rev-vdW-DF2 predicts that neutral copper on the aluminum site (Cu<sub>Al</sub>) (next to 11 Al, 2 Cu and 2 Ru) in orthorhombic RuIrCu<sub>2</sub>Al<sub>8</sub> (C222) (36-atom cell) has a DOS within ~0.4 eV of E<sub>F</sub> of 0.368 states/eV per atom.
r2SCAN predicts that a neutral H interstitial in Zr2PdZn2 (P4/mbm) (30-atom cell) has a DOS within ~0.4 eV of E<sub>F</sub> of 0.671 states/eV per atom.
PBEsol predicts that a neutral hydrogen interstitial (H<sub>i</sub>) in tetragonal CaMgIn (I4/mmm) (30-atom cell) has a DOS within ~0.4 eV of E<sub>F</sub> of 0.644 states/eV per atom.
HSE06 predicts that a niobium dopant on an indium site (Nb<sub>In</sub>) in NaCl-type indium arsenide (1 in 16) has a DOS within ~0.4 eV of E<sub>F</sub> of 0.385 states/eV per atom.
BEEF-vdW gives Cu2Au2In5Sn3 (Fmm2) a DOS within ~0.4 eV of E<sub>F</sub> of 0.344 states/eV per atom.
PBEsol predicts that a neutral titanium vacancy (V<sub>Ti</sub>) in tetragonal Mg<sub>6</sub>YTi (P4/mmm) (32-atom cell) has a DOS within ~0.4 eV of E<sub>F</sub> of 0.802 states/eV per atom, a spin polarization near the Fermi level of 2.55 %, a cell spin magnetic moment of 6.576 μ_B and a maximum local spin moment of 1.476 μ_B.
r2SCAN+rVV10 predicts that Ti6Cu4In3Pb3 (Amm2) has a DOS within ~0.4 eV of E<sub>F</sub> of 0.625 states/eV per atom.
optPBE-vdW predicts that a platinum dopant on a nickel site (Pt<sub>Ni</sub>) in rhombohedral Ti<sub>2</sub>Ni<sub>2</sub>Zn<sub>3</sub> (R-3m) (1 in 8) has a DOS within ~0.4 eV of E<sub>F</sub> of 0.531 states/eV per atom.
HSE12s predicts that a neutral hydrogen interstitial (H<sub>i</sub>) in rhombohedral ScInTe<sub>2</sub> (R3m) (28-atom cell) has a DOS within ~0.4 eV of E<sub>F</sub> of 0.090 states/eV per atom.
HSE06 gives V substituting for Ti (12-fold site) in Ti3B2 (P4/mbm) (1 in 18) a DOS within ~0.4 eV of E<sub>F</sub> of 0.706 states/eV per atom.
PBEsol gives Cs substituting for Ba in BaRhCu2 (R3m) (1 in 8) a DOS within ~0.4 eV of E<sub>F</sub> of 0.559 states/eV per atom.
PBEsol predicts that Sb substituting for Ge (site 1 of 3) in Ge5Te6 (C2/m) (1 in 15) has a DOS within ~0.4 eV of E<sub>F</sub> of 0.464 states/eV per atom.
LDA gives a neutral iron vacancy (V<sub>Fe</sub>) (next to 8 Fe) in cubic Fe<sub>5</sub>Al<sub>3</sub> (Im-3m) (32-atom cell) a DOS within ~0.4 eV of E<sub>F</sub> of 1.073 states/eV per atom, a spin polarization near the Fermi level of -32.30 %, a cell spin magnetic moment of 25.48 μ_B and a maximum local spin moment of 2.319 μ_B.
HSE06 gives orthorhombic LaAgSi (Cmcm) a DOS within ~0.4 eV of E<sub>F</sub> of 0.264 states/eV per atom.
BEEF-vdW gives LaNi4Au (P-6m2) a DOS within ~0.4 eV of E<sub>F</sub> of 0.988 states/eV per atom, a spin polarization near the Fermi level of -23.90 % and a maximum local spin moment of 0.229 μ_B.
AM05 predicts that In substituting for Na in LiNa2F4 (Fd-3m) (12.5% In) has a DOS within ~0.4 eV of E<sub>F</sub> of 1.321 states/eV per atom.
r2SCAN+rVV10 predicts that a fluorine dopant on a carbon site (F<sub>C</sub>) (site 3 of 3) in rhombohedral Ta<sub>4</sub>Cr<sub>3</sub>C<sub>7</sub> (R3) (14.3% F) has a DOS within ~0.4 eV of E<sub>F</sub> of 0.314 states/eV per atom, a spin polarization near the Fermi level of 5.97 %, a cell spin magnetic moment of 6.222 μ_B and a maximum local spin moment of 2.083 μ_B.
r2SCAN gives monoclinic La<sub>5</sub>Y<sub>3</sub>Bi<sub>4</sub>As<sub>2</sub>Te<sub>2</sub> (Cm) a DOS within ~0.4 eV of E<sub>F</sub> of 0.329 states/eV per atom and a mixing enthalpy with respect to P2/m La<sub>4</sub>Bi<sub>2</sub>AsTe and P2/m Y<sub>4</sub>Bi<sub>2</sub>AsTe of 21.91 meV per atom.
r2SCAN gives orthorhombic Nb<sub>2</sub>RhAu<sub>2</sub> (Immm) a DOS within ~0.4 eV of E<sub>F</sub> of 0.691 states/eV per atom.
EV93 gives an oxygen dopant on a sulfur site (O<sub>S</sub>) (site 10 of 10) in triclinic Ta<sub>2</sub>W<sub>3</sub>S<sub>10</sub> (P1) (1 in 20) a DOS within ~0.4 eV of E<sub>F</sub> of 0.294 states/eV per atom.
HSE06 predicts that a bismuth dopant on a tin site (Bi<sub>Sn</sub>) (10-fold site) in monoclinic Ti<sub>7</sub>Sn<sub>4</sub> (C2/m) (1 in 12) has a DOS within ~0.4 eV of E<sub>F</sub> of 0.675 states/eV per atom.
PBEsol predicts that an antimony dopant on a platinum site (Sb<sub>Pt</sub>) in L12 Pt<sub>3</sub>In (Pm-3m) (1 in 24) has a DOS within ~0.4 eV of E<sub>F</sub> of 0.463 states/eV per atom.
r2SCAN gives La4YCu5 (P4/mmm) a DOS within ~0.4 eV of E<sub>F</sub> of 0.877 states/eV per atom.
HSE06 predicts that neutral zirconium on the titanium site (Zr<sub>Ti</sub>) in monoclinic Zr<sub>2</sub>TiMoC<sub>4</sub> (C2/m) (32-atom cell) has a DOS within ~0.4 eV of E<sub>F</sub> of 0.267 states/eV per atom.